1. wurtzite ZnO, Ni substituting for Zn (NiZn), total magnetization (μB): 3 for q = +1, 2 for q = 0: HISS (remark: this method missed its lab check) transition level above valence band (+1/0) 1.14 eV, transition level below conduction band (+1/0) 2.32 eV [expt.: ZnO (P63mc): defect level below the conduction band = 0.036 eV (single crystal, for Ni, donor, Ni 7.0e17 cm-3, Hall effect vs temperature)]
2. fcc Ni, vacancy-mediated Au diffusion on the Ni sublattice, path: the lowest for long-range travel: DFT-PBEsol (remark: the same calculation in RPBE missed its lab check) migration volume (positive if pressure raises the barrier) 1.7 Å³, slope of the migration barrier with tensile biaxial strain in the (111) plane (minimum over orientations) -45 meV/%, slope of the migration barrier with tensile biaxial strain in the (111) plane (maximum over orientations) -21 meV/%, slope of the migration barrier with tensile strain under uniaxial stress along [100] (minimum over orientations) -92 meV/%, slope of the migration barrier with tensile strain under uniaxial stress along [100] (maximum over orientations) 44 meV/%
3. HfO2 (Pca21), F on O's site next to La on Hf's site, charge -1, spin 1/2, on the O site with 3 Hf at a mean 2.10 Å, about C1 symmetry, nucleus: Hf with 7 O at 2.05 to 2.25 Å, 3.14 Å from the atom with the most spin: r2SCAN on HSE06 geometries (remark: hardly checked against measurements for such a metal; this charge is never the stable one; the electron may be partly the host's own; the orbital term is left out, and may be large; the isotropic part lacks core polarization) isotropic ¹⁷⁷Hf hyperfine coupling a -3.16 MHz, axial ¹⁷⁷Hf hyperfine coupling b (A∥ = a + 2b) 7.59 MHz
4. CH3CH2OH(ads) → CH3CH2O(ads) + H(ads) on Ir(111) at a CO precoverage of 7.8 nm⁻², slab area 1.03 × 10⁻¹⁴ cm² per cell: rev-vdW-DF2 (remark: the layer rearranges into a higher form than its reference, and a lower one may exist) O-H distance in the transition state (breaking bond) 1.46 Å, magnitude of the transition state's imaginary frequency (rigid slab) 890 cm-1, net Bader charge on the adsorbate in the transition state -0.14 e, zero-point correction to the forward barrier -0.21 eV
5. β-Si3N4(0001) with 6.0 NH2 and 6.0 NH per nm², etch step (*N)GeF3 + HF(g) → *NH + GeF4(g) (HF breaking the last Ge-N back bond; once the site has reacted with 2 HF; Ge in place of the reacting Si atom; the site also has a dative bond to *NH; the site also has a dative bond to *NH2), 1.50 nm² cell: HSE06-D3(BJ)//r2SCAN+rVV10 (remark: the reference surface relaxed to a lower form) calculated gap of the thin slab with its surface states (before the step) 4.78 eV, highest occupied level of the slab (before the step, relative to vacuum) -5.87 eV, lowest unoccupied level of the slab (before the step, relative to vacuum) -1.10 eV
6. amorphous gallium zinc oxide (1:1 Ga:Zn) with one O replaced by Cl, site: O, original bond lengths: O–Ga 1.92 and 1.96 Å, O–Zn 2.00 and 2.21 Å: hybrid DFT (HSE06) (remark: a learned potential made the glass; not checked against measurements; one site in one model) Fermi level, counted upwards from the conduction band minimum, at which the ion takes two electrons and parts into a neutral O vacancy and a distant ion (charge +1) 0.71 eV
7. Ga2O3 (amorphous), reaction Ga-O + HBr → Ga-Br + H-O of one molecule with one Ga-O bond, attack on Ga bonded to 6 O, cleaving one typical 2.01 Å bond to O that links 3 Ga, at 112° and 136° to that bond: r2SCAN+rVV10 (remark: this method missed its lab check on reaction energies; a learned potential made the glass; other bonds change too; the search is unsure in glasses with a metal; the molecule falls apart with no barrier; includes a lasting rearrangement of the glass) reaction energy (from the free gas and the empty glass, negative if favourable) 1.86 eV
8. Ta(110) with 3.3×10¹⁴ cm⁻² F adsorbed on the terrace, etch step *TaOF + *F → TaOF2(g) (the Ta is an adatom, and takes F from the terrace), periodic surface cell, 1.23 nm² in area: RPBE//r2SCAN+rVV10 (remark: not checked against measurements; its electronic state is in doubt) activation barrier 1.05 eV, reverse barrier (from the adsorbed products) 0.09 eV
9. TiBr4···CH3SH precursor complex on the gas-phase protolysis pathway to Ti(CH3S)Br3 + HBr, total electron spin 0: ωB97X-D3(BJ) H-Br distance (bond that the reaction forms) 3.24 Å, H-Br Mayer bond order (bond that the reaction forms) 0.00
10. hexagonal La2O3 (P-3m1, trigonal), N substituting for O neighboring Ge substituting for La (NO–GeLa), charge +3, spin 1/2, on the O site with 4 La at a mean 2.39 Å, about C1 symmetry, nucleus: N with 1 O at 1.35 Å, 1 Ge at 1.91 Å and 2 La at 2.71 to 2.86 Å, part of the defect and with the most spin: hybrid DFT (HSE06) isotropic ¹⁴N hyperfine coupling a 28.0 MHz, axial ¹⁴N hyperfine coupling b (A∥ = a + 2b) 33.0 MHz, net spin on the atom (in its Voronoi cell) 0.637 electrons, net s spin on the atom (in its PAW sphere) 0.018 electrons, net p spin on the atom (in its PAW sphere) 0.418 electrons
11. θ-Al2O3, Hf substituting for Al (HfAl), charge 0, spin 1/2, on the Al site with 6 O at a mean 1.93 Å, about Cs symmetry, nucleus: O with 3 Al at 1.80 to 1.99 Å and 1 Hf at 2.25 Å, 2.25 Å from the atom with the most spin, mean of 2 alike: hybrid DFT (HSE06) isotropic ¹⁷O hyperfine coupling a -13.0 MHz, axial ¹⁷O hyperfine coupling b (A∥ = a + 2b) -1.19 MHz, quadrupole coupling eQVzz/h of ¹⁷O 1.36 MHz, field-gradient asymmetry η 0.88, net spin on the atom (in its Voronoi cell) 0.018 electrons, net s spin on the atom (in its PAW sphere) 0.001 electrons
12. Li-substituted m-phase Hf0.5Zr0.5O2 (P21/c) with a Li cation fraction of 6.25% and a compensating O-vacancy fraction of 4.69%, zero pressure, one Hf15Zr15Li2O61 SQS: r2SCAN+rVV10 mean Born effective charge of Li 1.15 e, mean Born effective charge of Hf 5.07 e, mean Born effective charge of Zr 5.17 e, mean Born effective charge of O -2.56 e